DFT results

Within AM05, cubic Mg1 Pt6 Zn1 [Fm$\bar{3}$m, No. 225] ((111) in-plane biaxial strain of -1.6%) is found to have a theoretical band-gap energy of 0.00 eV.
orthorhombic Cd1 Hg3 S4 [Pmm2, No. 25] was studied in PET-OMAD-S (machine-learned potential), where its energy relative to the ordered I$\bar{4}$2m structure equals -0.423 meV/atom.
Within DFT (PBEsol), tetragonal Mg1 Mn1 Si1 [P4/nmm, No. 129] is found to have a V/N of 15.1 Å3/atom.
Within DFT (PBEsol), tetragonal Bi2 Cu1 Lu1 [P4/nmm, No. 129] (remark: without LO-TO splitting) is found to have a maximum zone-center phonon frequency (no LO-TO splitting) of 143 cm⁻¹.